Simulation summary

Q: What does r2SCAN meta-GGA give for NiSiO3 in R-3 (-2.25% uniaxial strain along [0001])?
A: The volume is 8.6 Å³/atom.